{"formula": "α-cristobalite SiO2(101) with a single-silanol surface concentration of 4.9 × 10¹⁴ cm⁻²", "case": "reaction O-H* + SiH3(NEt2) → O-SiH3* + HNEt2 (first ligand exchange), A_cell = 1.63 nm²", "xc": "rev-vdW-DF2//r2SCAN+rVV10", "remark": "r2SCAN+rVV10 missed its lab check on barriers", "activation energy from the adsorbed state [eV]": 0.24, "relative energy of the TS (separated reactants = 0) [eV]": -0.57, "Ea,rev (from adsorbed products) [eV]": 0.71, "overall ΔE‡ including the desorption step (greatest rise from any state to any that follows it) [eV]": 0.70}
{"formula": "otherwise uncovered (110) surface of InSb", "case": "reaction AsH3(g) + CH3* → AsH2* + CH4(g) (exchange with a surface group; the molecule's H atom bonds to the surface group's C atom, and the rest of the molecule stays on the surface) at a surface In atom, H* on an Sb next to the site, 1.80 nm² cell", "xc": "ωB97M-V//r2SCAN+rVV10", "remark": "not checked against measurements", "activation energy from the adsorbed state [eV]": 1.25, "saddle-point energy relative to the separated reactants [eV]": 0.62, "activation energy of the reverse reaction starting from the adsorbed products [eV]": 1.73}
{"formula": "hydroxylated anatase TiO2(001), with 4.7 terminal OH per nm²", "case": "etch step *Ti + *OH + HI(g) → *Ti-I + H2O(g) (HI turning OH into H2O), 1.28 nm² slab cell", "xc": "r2SCAN+rVV10", "remark": "not checked against measurements; a barrierless path may exist; a higher saddle may lie on the way; the saddle covers only a later part of the step; the saddle may be that of another motion", "activation energy referenced to the starting configuration of the path [eV]": 0.22, "transition-state energy vs. reactants at infinite separation [eV]": -0.33}
{"formula": "H-passivated Si(001)-2×1", "case": "reaction CH3(g) + H* → CH4(g) (abstraction by a radical) at a surface Si atom, A_cell = 2.36 nm²", "xc": "HSE06-D3(BJ)//r2SCAN+rVV10 with a CCSD(T) cluster correction", "remark": "r2SCAN+rVV10 missed its lab check on barriers", "activation energy from the adsorbed state [eV]": 0.23, "relative energy of the TS (separated reactants = 0) [eV]": 0.08, "Ea,rev (from adsorbed products) [eV]": 1.44, "overall ΔE‡ including the desorption step (greatest rise from any state to any that follows it) [eV]": 0.23}
{"formula": "H-terminated AlN(0001) apart from the reaction site", "case": "reaction OH* + H* → H2O(g) (recombinative desorption) at two neighbouring top atoms (Al-OH and Al-H), three out of four top-layer atoms carry H, 1.00 nm² simulation cell", "xc": "HSE06-D3(BJ)//r2SCAN+rVV10", "remark": "r2SCAN+rVV10 missed its lab check on barriers; a higher saddle may lie on the way", "reaction barrier [eV]": 2.27, "activation energy of the reverse reaction starting from the adsorbed products [eV]": 0.18, "Ea,overall incl. desorption (largest energy increase from any state to a later one) [eV]": 4.01}
{"formula": "GaN(10-10) clean surface", "case": "reaction PH3(g) → PH2* + H* (dissociative adsorption; PH2 goes to the Ga atom and H to the N atom) at two bonded surface atoms (bare Ga and bare N), in-plane supercell area 1.32 nm²", "xc": "rev-vdW-DF2//r2SCAN+rVV10", "remark": "r2SCAN+rVV10 missed its lab check on barriers", "activation energy from the adsorbed state [eV]": 0.81, "saddle-point energy relative to the separated reactants [eV]": -0.10, "backward reaction barrier [eV]": 2.09}
{"formula": "(0001) face of β-Si3N4 bearing 6.0 NH2 and 6.0 NH per 100 Å²", "case": "reaction N-H* + N-Ti(NMe2)3* → (N)2Ti(NMe2)2* + HNMe2 (later ligand exchange; following N-H* + Ti(NMe2)4 → N-Ti(NMe2)3* + HNMe2; the grafted Ti is bonded to one NH of the surface), A_cell = 1.50 nm²", "xc": "HSE06-D3(BJ)//r2SCAN+rVV10 with a ωB97M-V cluster correction", "remark": "r2SCAN+rVV10 missed its lab check on barriers; may be largely strain", "energy barrier [eV]": 1.29, "Ea,rev (from adsorbed products) [eV]": 1.12}
{"formula": "H/Ge(110) at a coverage of one H on every top-layer Ge atom", "case": "etch step Br2(g) → Br (on a further Ge and a further Ge) + Br (on a further H), with the surface's Ge-Ge and Ge-H parted, which frees HBr (the first reaction of Br2 near the Ge-Ge back bond of (*Ge)(*GeH)2GeH), A_cell = 1.36 nm²", "xc": "HSE06-D3(BJ)//r2SCAN+rVV10", "remark": "r2SCAN+rVV10 missed its lab check on barriers; another bond may react more easily", "activation energy from the adsorbed state [eV]": 0.81, "relative TS energy (separated reactants = 0) [eV]": 0.43, "ΔE‡_rev [eV]": 0.99}
{"formula": "β-ZrF4(-111) slab", "case": "ligand transfer F* + BBr3 → Br* + BFBr2, which hands Br to a top Zr atom (originally bonded to 6 F), 1.80 nm² slab cell", "xc": "RPBE//r2SCAN+rVV10", "remark": "r2SCAN+rVV10 missed its lab check on barriers", "activation energy from the adsorbed state [eV]": 0.36, "transition-state energy vs. reactants at infinite separation [eV]": 0.79, "Ea,rev (from the adsorbed products) [eV]": 0.72, "Ea,overall (largest rise from any state to a later one, incl. desorption) [eV]": 0.79}
{"formula": "vitreous Ta3N5", "case": "reaction Ta-N + H2 → Ta-H + H-N of one molecule with one Ta-N bond, at a typical 2.18 Å bond making Ta–N–Ta angles of 92° and 95°, target Ta bonded to 6 N, leaving N to 3 Ta", "xc": "r2SCAN on r2SCAN+rVV10 geometries", "remark": "barely checked against measurements; a learned potential made the glass; probably about 0.2 eV too low, to judge by coupled cluster on molecules; the search is unsure in glasses with a metal; includes the molecule's move from another atom, where it may react more easily; the attacked bond doesn't fully break", "activation energy Ea from the lowest-energy pre-reaction state at the bond [eV]": 0.61}
{"formula": "amorphous Al2O3 slab carrying 7.2 F atoms per nm² of surface", "case": "etch step *AlF + *O + HF(g) + H2O(g) → *AlF-F + *O-H + H2O(g) (HF splitting its H-F bond over AlF and O, with H2O as the proton's relay), site of one Al bound at the start to F at 1.78 Å plus O at 1.80, 1.88, 1.88 and 1.88 Å, in a 1.11 nm² cell", "xc": "HSE06-D3(BJ)//r2SCAN+rVV10", "remark": "not checked against measurements; a barrierless path may exist; a higher saddle may lie on the way; a lower path may exist; a surface atom is also pulled from its site; one patch of a glass that a learned potential made; one site of one small amorphous model; the saddle covers only a later part of the step; the surface is metastable, as it has a lower form", "kinetic barrier from the starting point of the reaction pathway [eV]": 0.33, "relative TS energy (separated reactants = 0) [eV]": -2.13, "effective activation energy Ea,eff (largest rise from any state to any subsequent state, desorption included) [eV]": 1.19}
{"formula": "Ru(10-10) with 1.1×10¹⁴ cm⁻² Cl adsorbed on the terrace", "case": "etch step *RuCl2 + *Cl → RuCl3(g) (the Ru is an adatom, and takes Cl from the terrace), 0.92 nm² slab cell", "xc": "RPBE//r2SCAN+rVV10", "remark": "not checked against measurements; its electronic state is in doubt; r2SCAN+rVV10's magnetism here may be an artefact", "activation energy Ea [eV]": 0.44, "Ea,rev (from the adsorbed products) [eV]": -0.02}